When a freestanding (001)-oriented ZrO2 thin film 4 cation layers thick, cut from the ferroelectric orthorhombic Pca2_1 phase (P ∥ c, 2 H2O(ads) per face and 1 H⁺ transferred (+ face → − face) per 27 Å² cell) is calculated with r2SCAN+rVV10 (remark: the same calculation in HSE06 missed its lab check; sensitive to the arrangement of H; the k-mesh can miss a band edge), the ionization energy (IE) from the bulk VBM at the face with positive polarization charge is 6.10 eV and the ionization energy from the bulk VBM at the negative polar surface is 5.70 eV.
We ran one-shot HSE06 on r2SCAN+rVV10 orbitals and geometries on a freestanding (100)-oriented Hf0.5Zr0.5O2 thin film 6 cation layers thick, cut from the ferroelectric orthorhombic Pca2_1 phase (polar c axis, layer-by-layer Hf/Zr ordering, no adsorbates) (remark: not checked against measurements; the k-mesh can miss a band edge) and found that its ionisation potential at the positive polar surface is 8.16 eV, its ionization energy of the negative polar surface is 8.35 eV, its EA of the positively polarized surface is 3.04 eV, its electron affinity χ of the negatively poled surface is 3.23 eV and its calculated band gap E_g (counting any surface states) is 5.1 eV.
We ran r2SCAN+rVV10 on a freestanding (111)-oriented HfO2 thin film 8 cation layers thick, cut from the ferroelectric orthorhombic Pca2_1 phase (polar axis along c, in-plane lattice parameters relaxed, areas refer to the as-cut cell, clean surfaces) (remark: the same calculation in HSE06 missed its lab check; the k-mesh can miss a band edge) and found that its ionization energy (IE) from the bulk VBM at the face with positive polarization charge is 5.47 eV and its ionization energy from the bulk VBM at the negative polar surface is 9.30 eV.